Computed values

[PBEsol on r2SCAN+rVV10 geometries] perovskite SrZrO3, (111) film at -2% biaxial strain, space group P21/c, pseudocubic axes a ≤ b ≤ c (remark: not checked against measurements): mean Born effective charge Z*aa of O = -2.80 e, mean oxygen dynamical effective charge along the b axis = -2.81 e, ⟨Z*cc⟩ of O = -2.81 e
[PBEsol on r2SCAN+rVV10 geometries] layered Ruddlesden-Popper perovskite Sr3Ti2O7, (001) film at +2% biaxial strain, space group Fmm2, the ideal Ruddlesden-Popper cell's axes a ≤ b (remark: not checked against measurements; functionals give different space groups): mean Born effective charge Z*aa of O = -2.90 e, mean oxygen dynamical effective charge along the b axis = -2.90 e, ⟨Z*cc⟩ of O = -2.85 e
[PBEsol on r2SCAN+rVV10 geometries] Dy-substituted rutile TiO2 with interstitial hydrogen (8-f.u. supercell, 1 Dy_Ti, 1 H_i), lowest-energy configuration found, relaxed to zero stress, space group P1, parent rutile axes with a ≤ b (remark: not checked against measurements): mean Born effective charge Z*aa of O = -2.77 e, mean oxygen dynamical effective charge along the b axis = -2.80 e, ⟨Z*cc⟩ of O = -3.27 e, mean Born effective charge Z*aa of H = 0.86 e, mean hydrogen dynamical effective charge along the b axis = 0.45 e, ⟨Z*cc⟩ of H = 0.36 e
[PBEsol on r2SCAN+rVV10 geometries] anatase-type TiO2 containing 1 oxygen vacancy and 2 Ti-site Lu for every 16 formula units, lowest-energy configuration found, zero stress, space group P1, axes of the ideal anatase cell with a ≤ b (remark: not checked against measurements): mean Born effective charge Z*aa of O = -3.11 e, mean oxygen dynamical effective charge along the b axis = -2.92 e, ⟨Z*cc⟩ of O = -2.71 e
[PBEsol on r2SCAN+rVV10 geometries] rutile TiO2 supercell (8 formula units) with 1 Hf substituting for Ti, (001)-oriented C2 film, biaxial misfit strain um = +2%, parent rutile cell axes ordered a ≤ b (remark: not checked against measurements): mean Born effective charge Z*aa of O = -2.82 e, mean oxygen dynamical effective charge along the b axis = -2.82 e, ⟨Z*cc⟩ of O = -3.65 e
[PBEsol on r2SCAN+rVV10 geometries] perovskite CaHfO3, stress-free, space group Pnma, pseudocubic axes a ≤ b ≤ c (remark: not checked against measurements): mean Born effective charge Z*aa of O = -2.64 e, mean oxygen dynamical effective charge along the b axis = -2.69 e, ⟨Z*cc⟩ of O = -2.69 e
[PBEsol on r2SCAN+rVV10 geometries] anatase-type TiO2 containing 1 oxygen vacancy and 2 Ti-site Ga for every 8 formula units, lowest in energy of the arrangements tried, relaxed to σij = 0, C2/m space group, indexed on the ideal anatase cell with a ≤ b (remark: not checked against measurements; the anatase cell is probably only metastable): mean Born effective charge Z*aa of O = -2.85 e, mean oxygen dynamical effective charge along the b axis = -2.50 e, ⟨Z*cc⟩ of O = -2.56 e
[PBEsol on r2SCAN+rVV10 geometries] layered Ruddlesden-Popper perovskite Ba3Hf2O7, (001)-oriented film under 0% biaxial strain, space group I4/mmm, axes of the ideal Ruddlesden-Popper cell with a ≤ b (remark: not checked against measurements): mean Born effective charge Z*aa of O = -2.78 e, mean oxygen dynamical effective charge along the b axis = -2.78 e, ⟨Z*cc⟩ of O = -2.78 e
[PBEsol on r2SCAN+rVV10 geometries] layered Ruddlesden-Popper perovskite Ca3Zr2O7, (001) film at +2% biaxial strain, space group Cmc21, the ideal Ruddlesden-Popper cell's axes a ≤ b (remark: not checked against measurements): mean Born effective charge Z*aa of O = -2.64 e, mean oxygen dynamical effective charge along the b axis = -2.64 e, ⟨Z*cc⟩ of O = -2.56 e
[PBEsol on r2SCAN+rVV10 geometries] rock-salt MgO with 2 Be for Mg in 16 formula units, one quasi-random cell, (111) film at -2% biaxial strain, space group P1, pseudocubic axes a ≤ b ≤ c (remark: not checked against measurements): mean Born effective charge Z*aa of O = -1.96 e, mean oxygen dynamical effective charge along the b axis = -1.96 e, ⟨Z*cc⟩ of O = -1.96 e
[PBEsol on r2SCAN+rVV10 geometries] perovskite CaTiO3, (111) film clamped to the lattice of SrRuO3, space group Pc, pseudocubic axes a ≤ b ≤ c (remark: not checked against measurements): mean Born effective charge Z*aa of O = -3.02 e, mean oxygen dynamical effective charge along the b axis = -3.02 e, ⟨Z*cc⟩ of O = -2.92 e
[PBEsol on r2SCAN+rVV10 geometries] anatase-type TiO2 containing 1 oxygen vacancy and 1 Ti-site Mg for every 12 formula units, lowest-energy configuration found, zero stress, space group P1, axes of the ideal anatase cell with a ≤ b (remark: not checked against measurements): mean Born effective charge Z*aa of O = -3.11 e, mean oxygen dynamical effective charge along the b axis = -2.82 e, ⟨Z*cc⟩ of O = -2.72 e
[PBEsol on r2SCAN+rVV10 geometries] layered Ruddlesden-Popper perovskite Ca2HfO4, (001) film under +2% biaxial strain, Pbca, axes of the ideal Ruddlesden-Popper cell with a ≤ b (remark: not checked against measurements): mean Born effective charge Z*aa of O = -2.53 e, mean oxygen dynamical effective charge along the b axis = -2.53 e, ⟨Z*cc⟩ of O = -2.45 e
[PBEsol on r2SCAN+rVV10 geometries] Ruddlesden-Popper Sr4Ti3O10, (001) film at +2% biaxial strain, space group Aea2, the ideal Ruddlesden-Popper cell's axes a ≤ b (remark: not checked against measurements): mean Born effective charge Z*aa of O = -2.90 e, mean oxygen dynamical effective charge along the b axis = -2.90 e, ⟨Z*cc⟩ of O = -2.93 e
[PBEsol on r2SCAN+rVV10 geometries] SrTiO3 in the perovskite structure with 4 La and 4 Al substituting for Sr and Ti, respectively, per 8 f.u., Cc (No. 9), one stress-free SQS cell, pseudocubic setting with a ≤ b ≤ c (remark: not checked against measurements): mean Born effective charge Z*aa of O = -2.70 e, mean oxygen dynamical effective charge along the b axis = -2.76 e, ⟨Z*cc⟩ of O = -2.76 e
[PBEsol on r2SCAN+rVV10 geometries] rutile TiO2 supercell (16 formula units) containing 1 oxygen vacancy and 2 Al substituting for Ti, film orientation: (101), strain: 50% of that for lattice match to SnO2, configuration: lowest-energy found, space group: P1, axes: ideal rutile (remark: not checked against measurements; the rutile cell can't hold a distortion that may lower it; for one orientation of the dopants): mean Born effective charge Z*aa of O = -2.62 e, mean oxygen dynamical effective charge along the b axis = -2.63 e, ⟨Z*cc⟩ of O = -3.36 e
[PBEsol on r2SCAN+rVV10 geometries] anatase-type TiO2 containing 1 oxygen vacancy and 2 Ti-site Ga for every 12 formula units, lowest in energy of the arrangements tried, relaxed to σij = 0, C2/m space group, indexed on the ideal anatase cell with a ≤ b (remark: not checked against measurements): mean Born effective charge Z*aa of O = -2.99 e, mean oxygen dynamical effective charge along the b axis = -2.77 e, ⟨Z*cc⟩ of O = -2.72 e
[PBEsol on r2SCAN+rVV10 geometries] rutile TiO2 supercell (8 formula units) containing 1 oxygen vacancy and 2 Ga substituting for Ti, most stable configuration found, (101)-oriented film pseudomorphic on IrO2, P1 symmetry, axes of the ideal rutile cell (remark: not checked against measurements; for one orientation of the dopants): mean Born effective charge Z*aa of O = -2.84 e, mean oxygen dynamical effective charge along the b axis = -2.70 e, ⟨Z*cc⟩ of O = -3.19 e
[PBEsol on r2SCAN+rVV10 geometries] SrTiO3 in the perovskite structure with 2 Y and 2 Al substituting for Sr and Ti, respectively, per 8 f.u., one SQS supercell relaxed to zero stress, P1 symmetry, pseudocubic a ≤ b ≤ c (remark: not checked against measurements): mean Born effective charge Z*aa of O = -2.90 e, mean oxygen dynamical effective charge along the b axis = -2.87 e, ⟨Z*cc⟩ of O = -2.87 e
[PBEsol on r2SCAN+rVV10 geometries] a (001) superlattice of rutile TiO2 and ZrO2, 1 and 3 cation planes in turn, stress-free, space group Cmmm, the ideal rutile cell's axes a ≤ b (remark: not checked against measurements): mean Born effective charge Z*aa of O = -2.90 e, mean oxygen dynamical effective charge along the b axis = -2.90 e, ⟨Z*cc⟩ of O = -3.36 e
[PBEsol on r2SCAN+rVV10 geometries] rutile TiO2 with 1 Er for Ti and 1 interstitial H in 8 formula units, lowest arrangement found, stress-free, space group P1, the ideal rutile cell's axes a ≤ b (remark: not checked against measurements): mean Born effective charge Z*aa of O = -2.79 e, mean oxygen dynamical effective charge along the b axis = -2.83 e, ⟨Z*cc⟩ of O = -3.28 e, mean Born effective charge Z*aa of H = 0.85 e, mean hydrogen dynamical effective charge along the b axis = 0.46 e, ⟨Z*cc⟩ of H = 0.36 e
[PBEsol on r2SCAN+rVV10 geometries] anatase TiO2 with 1 Y for Ti and 1 interstitial Li in 8 formula units, lowest arrangement found, stress-free, space group P1, the ideal anatase cell's axes a ≤ b (remark: not checked against measurements; functionals give different space groups): mean Born effective charge Z*aa of O = -3.01 e, mean oxygen dynamical effective charge along the b axis = -3.01 e, ⟨Z*cc⟩ of O = -2.66 e, mean Born effective charge Z*aa of Li = 0.80 e, mean lithium dynamical effective charge along the b axis = 0.88 e, ⟨Z*cc⟩ of Li = 0.86 e
[PBEsol on r2SCAN+rVV10 geometries] a (001) superlattice of rock-salt SrO and BaO, 3 and 1 cation planes in turn, stress-free, space group P4/mmm, pseudocubic axes a ≤ b (remark: not checked against measurements): mean Born effective charge Z*aa of O = -2.54 e, mean oxygen dynamical effective charge along the b axis = -2.54 e, ⟨Z*cc⟩ of O = -2.51 e
[PBEsol on r2SCAN+rVV10 geometries] In-doped anatase TiO2 with 4 In substituting for Ti and 2 oxygen vacancies per 8 formula units, lowest in energy of the arrangements tried, relaxed to σij = 0, C2/m space group, indexed on the ideal anatase cell with a ≤ b (remark: not checked against measurements; the anatase cell is partly reconstructed): mean Born effective charge Z*aa of O = -2.26 e, mean oxygen dynamical effective charge along the b axis = -2.40 e, ⟨Z*cc⟩ of O = -2.49 e
[PBEsol on r2SCAN+rVV10 geometries] rock-salt MgO with 1 Ca for Mg in 16 formula units, stress-free, space group Im-3m, pseudocubic axes a ≤ b ≤ c (remark: not checked against measurements): mean Born effective charge Z*aa of O = -2.00 e, mean oxygen dynamical effective charge along the b axis = -2.00 e, ⟨Z*cc⟩ of O = -2.00 e
[PBEsol on r2SCAN+rVV10 geometries] perovskite SrTiO3, stress-free, space group Cc, pseudocubic axes a ≤ b ≤ c (remark: not checked against measurements; its symmetry isn't settled): mean Born effective charge Z*aa of O = -3.23 e, mean oxygen dynamical effective charge along the b axis = -3.24 e, ⟨Z*cc⟩ of O = -3.24 e
[PBEsol on r2SCAN+rVV10 geometries] rutile TiO2 supercell (12 formula units) containing 1 oxygen vacancy and 2 Dy substituting for Ti, lowest-energy configuration found, relaxed to zero stress, space group P1, parent rutile axes with a ≤ b (remark: not checked against measurements; the rutile cell is partly reconstructed; the rutile cell can't hold a distortion that may lower it): mean Born effective charge Z*aa of O = -2.69 e, mean oxygen dynamical effective charge along the b axis = -2.71 e, ⟨Z*cc⟩ of O = -3.12 e
[PBEsol on r2SCAN+rVV10 geometries] PbTiO3 perovskite, (001) film at +3% biaxial strain, space group Pmc21, pseudocubic axes a ≤ b (remark: not checked against measurements; functionals give different space groups): mean Born effective charge Z*aa of O = -3.00 e, mean oxygen dynamical effective charge along the b axis = -3.00 e, ⟨Z*cc⟩ of O = -3.30 e
[PBEsol on r2SCAN+rVV10 geometries] perovskite SrTiO3/LaScO3 (111) superlattice, 2/2 cation-layer repeat, stress σ = 0, SG P1, axes apc ≤ bpc ≤ cpc (remark: not checked against measurements): mean Born effective charge Z*aa of O = -2.85 e, mean oxygen dynamical effective charge along the b axis = -2.89 e, ⟨Z*cc⟩ of O = -2.90 e
[PBEsol on r2SCAN+rVV10 geometries] Zr-doped anatase TiO2 (1 Zr replacing Ti per 8 f.u.), (001) film at +2% biaxial strain, space group P2, the ideal anatase cell's axes a ≤ b (remark: not checked against measurements): mean Born effective charge Z*aa of O = -3.09 e, mean oxygen dynamical effective charge along the b axis = -3.09 e, ⟨Z*cc⟩ of O = -2.85 e
[PBEsol on r2SCAN+rVV10 geometries] periodic stack of TiO2 and SiO2 (101) layers sharing one rutile lattice, layer thicknesses of 2 and 1 cation planes, stress-free P21/c structure, axes labeled as in ideal rutile (remark: not checked against measurements): mean Born effective charge Z*aa of O = -2.50 e, mean oxygen dynamical effective charge along the b axis = -2.63 e, ⟨Z*cc⟩ of O = -2.99 e
[PBEsol on r2SCAN+rVV10 geometries] rutile TiO2 supercell (8 formula units) containing 1 oxygen vacancy and 2 Al substituting for Ti, most stable configuration found, (101)-oriented film, +1% in-plane biaxial strain, P1 symmetry, axes of the ideal rutile cell (remark: not checked against measurements): mean Born effective charge Z*aa of O = -2.49 e, mean oxygen dynamical effective charge along the b axis = -2.51 e, ⟨Z*cc⟩ of O = -3.02 e